Computed values

| compound | symmetry | theory | result |
|---|---|---|---|
| BaSrHgSb2 | Cmc2_1, #36 | r²SCAN+rVV10 | gap slope with pressure 14.2 meV/GPa; calculated gap slope with log volume -0.47 eV; calculated least direct gap slope with log volume -0.47 eV; hydrostatic bulk modulus 32.7 GPa |
| MgV2O4 | P1 | r²SCAN+U | gap slope with pressure -11.6 meV/GPa; calculated gap slope with log volume 2.06 eV; calculated least direct gap slope with log volume 1.88 eV; log moment slope with log volume 0.23; hydrostatic bulk modulus 178 GPa |